Computed values

## Cu2In in Cmcm, +1.5% biaxial strain in the (001) plane
MS-B86bl results
near-Fermi-level density of states (DOS, window half-width ≈ 0.2 eV): 0.277 states/eV per atom

## Hf3TaN4 in Pmm2, +0.75% uniaxial strain along [100]
DFT (LDA) results
near-Fermi-level density of states (DOS, window half-width ≈ 0.2 eV): 0.318 states/eV per atom

## CeIrCoO6 in P312
DFT (r2SCAN) results
near-Fermi-level density of states (DOS, window half-width ≈ 0.2 eV): 0.575 states/eV per atom
near-E_F spin polarization: -99.67 %
maximum atom-resolved spin moment: 0.723 μ_B

## La6LuScO2 in Fm-3m, -0.5% biaxial strain in the (001) plane
hybrid DFT (HSE06) results
near-Fermi-level density of states (DOS, window half-width ≈ 0.2 eV): 0.671 states/eV per atom
energy relative to the unstrained structure: 0.404 meV atom⁻¹
mean in-plane stress (negative in compression): -0.488 GPa

## CaCu5 in F-43m
SOGGA results
near-Fermi-level density of states (DOS, window half-width ≈ 0.2 eV): 0.521 states/eV per atom

## EuMn2P2 in P-3m1
DFT (r2SCAN) results
near-Fermi-level density of states (DOS, window half-width ≈ 0.2 eV): 0.793 states/eV per atom
near-E_F spin polarization: 35.15 %
maximum atom-resolved spin moment: 6.845 μ_B

## La4Mg3Ga in R-3m
BEEF-vdW results
near-Fermi-level density of states (DOS, window half-width ≈ 0.2 eV): 1.143 states/eV per atom

## Au2Ga2S3Se in R3m
DFT (LDA) results
near-Fermi-level density of states (DOS, window half-width ≈ 0.2 eV): 0.392 states/eV per atom

## YPd2Al in P63/mmc
hybrid DFT (HSE06) results
near-Fermi-level density of states (DOS, window half-width ≈ 0.2 eV): 0.507 states/eV per atom

## HfAuZn2 in F-43m
DFT-PBEsol results
near-Fermi-level density of states (DOS, window half-width ≈ 0.2 eV): 0.340 states/eV per atom
average electron speed at the Fermi level: 6.855 10⁵ m/s

## W3Mo5 in Im-3m
vdW-DF3-opt1 results
near-Fermi-level density of states (DOS, window half-width ≈ 0.2 eV): 0.568 states/eV per atom

## L12 Pt3Sn, -2% biaxial strain in the (001) plane
DFT-PBEsol results
near-Fermi-level density of states (DOS, window half-width ≈ 0.2 eV): 0.286 states/eV per atom
average electron speed at the Fermi level: 3.314 10⁵ m/s
energy relative to the unstrained structure: 11.00 meV atom⁻¹
mean in-plane stress (negative in compression): -5.809 GPa

## Ca3AgMg2 in P4/mmm
hybrid DFT (HSE06) results
near-Fermi-level density of states (DOS, window half-width ≈ 0.2 eV): 0.699 states/eV per atom

## RhZnCu4 in F-43m, on the lattice of RhAuCu4
DFT (r2SCAN) results
near-Fermi-level density of states (DOS, window half-width ≈ 0.2 eV): 0.459 states/eV per atom
orientationally averaged unscreened plasma frequency: 5.005 eV
product of resistivity and electron mean free path, averaged over directions: 10.58 10⁻¹⁶ Ω m²

## TiPt2Ni in I4/mmm
DFT-PBEsol results
near-Fermi-level density of states (DOS, window half-width ≈ 0.2 eV): 0.674 states/eV per atom
average electron speed at the Fermi level: 3.096 10⁵ m/s
orientationally averaged unscreened plasma frequency: 4.086 eV
intraband plasma energy for polarisation parallel to the basal plane: 3.788 eV
ω_p ∥ c: 4.623 eV
product of resistivity and electron mean free path, averaged over directions: 13.13 10⁻¹⁶ Ω m²

## Cu5Ag in F-43m
r²SCAN+SOC results
near-Fermi-level density of states (DOS, window half-width ≈ 0.2 eV): 0.310 states/eV per atom

## CaScGa in P63/mmc
hybrid DFT (HSE06) results
near-Fermi-level density of states (DOS, window half-width ≈ 0.2 eV): 0.118 states/eV per atom

## Ba2Ag in I4/mcm, on the lattice of Ca2Ag
hybrid DFT (HSE06) results
near-Fermi-level density of states (DOS, window half-width ≈ 0.2 eV): 0.803 states/eV per atom

## Mg2Si in P4/nmm
hybrid DFT (HSE06) results
near-Fermi-level density of states (DOS, window half-width ≈ 0.2 eV): 0.223 states/eV per atom

## ZrZn2Ga in P4/mmm
HSE12s results
near-Fermi-level density of states (DOS, window half-width ≈ 0.2 eV): 0.262 states/eV per atom
average electron speed at the Fermi level: 7.517 10⁵ m/s

## BiIn in P4/mmm
r²SCAN-L results
near-Fermi-level density of states (DOS, window half-width ≈ 0.2 eV): 0.580 states/eV per atom
average electron speed at the Fermi level: 8.917 10⁵ m/s

## Sc2S in P-3m1
WC results
near-Fermi-level density of states (DOS, window half-width ≈ 0.2 eV): 1.042 states/eV per atom
average electron speed at the Fermi level: 2.151 10⁵ m/s

## ZrV2CuN in P4/mmm
r²SCAN+SOC results
near-Fermi-level density of states (DOS, window half-width ≈ 0.2 eV): 0.620 states/eV per atom

## FeB-type HfSi
TASK results
near-Fermi-level density of states (DOS, window half-width ≈ 0.2 eV): 0.184 states/eV per atom